Computed values

r²SCAN predicts that Nb_Ti (site 1 of 3) in Ti3Ta4VC4 in P3m1, trigonal (1/12 substitution) has a substitution energy of 0.07 eV.
GGA-PBEsol gives S_O in ilmenite-type LiNbO3 in R-3, rhombohedral (1/24 substitution) a substitution energy of 3.49 eV.
HSE gives N substituting for Se (3-fold site) in LaRh6Se8 in R-3 (1 in 16) (remark: doubtful: it includes the strain energy of another functional's geometry) a substitution energy of 2.15 eV.
SevenNet-l3i5 (machine-learned potential) gives Se_Te (site 2 of 6) in BiSb2GaTe6 in P1, triclinic (1/18 substitution) (remark: doubtful: it includes the strain energy of another functional's geometry) a substitution energy of -0.46 eV.
BEEF-vdW gives Ta_Ti (site 2 of 2) in Ti3VC3 in Cmcm, orthorhombic (1/12 substitution) (remark: doubtful: it includes the strain energy of another functional's geometry) a substitution energy of 0.03 eV.
MACE-MPA-0 (machine-learned potential) predicts that Sb_Si in Cu2ZnSiSe2Te2 in C2, monoclinic (1/4 substitution) has a substitution energy of 0.74 eV.
vdW-DF-C09 predicts that Sb_Sn (site 5 of 5) in ordered Si0.5Sn0.5 in Cm, monoclinic (1/15 substitution) (remark: doubtful: it includes the strain energy of another functional's geometry) has a substitution energy of 0.69 eV.
SOGGA11 gives Sb substituting for As in LiRaAgAs2 in I-4m2 (1 in 10) a substitution energy of 0.19 eV.
r2SCAN+rVV10 gives Zn_Au in LaAuO in P4/nmm, tetragonal (1/16 substitution) a substitution energy of 0.65 eV.
r²SCAN predicts that I_Se in B3 BeSe (1/27 substitution) (remark: doubtful) has a substitution energy of 3.26 eV.
r2SCAN+D3(BJ) predicts that Ge_B in Li2AlBS4 in I-4, tetragonal (1/8 substitution) has a substitution energy of 1.62 eV.
PET-OMat-S (machine-learned potential) predicts that Ga_Ge in kesterite Cu2ZnGeS4 in I-4, tetragonal (1/4 substitution) has a substitution energy of -0.88 eV.
GGA-PBEsol gives C substituting for N in Zr3InN in Cmcm (1 in 6) a substitution energy of 1.96 eV.
r2SCAN+rVV10 predicts that C substituting for B in AlB2-type MgB2 in P6/mmm (1 in 48) has a substitution energy of 0.08 eV.
r²SCAN gives C substituting for N (next to 1 Al and 3 Ga) in Ga3AlN2P2 in P3m1 (1 in 8) (remark: doubtful) a substitution energy of 1.82 eV.
GGA-PBEsol predicts that Au substituting for Cd (site 2 of 2) in Mg3Cd2HgS6 in Cm (1 in 6) has a substitution energy of 2.43 eV.